With CHGNet 0.3.0 (machine-learned potential), we obtain for PtCu3 (Pm-3m) (remark: without LO-TO splitting) a highest zone-center phonon of 182 cm-1.